Calculations on NaNCO (R3m, No. 160) (ε_biax = +2.4% in the (0001) plane, all other strains zero) with r2SCAN yield an elastic strain energy of 2.128 meV atom⁻¹ and a mean in-plane stress σ∥ (positive = tensile) of 1.190 GPa.
Calculations on hcp Li (uniaxial [0001] strain of -3%) with PBE (remark: doubtful: the k-mesh, or the interpolation on it, may be too coarse) yield an elastic strain energy of 2.437 meV atom⁻¹ and a σ (uniaxial, tension positive) of -0.791 GPa.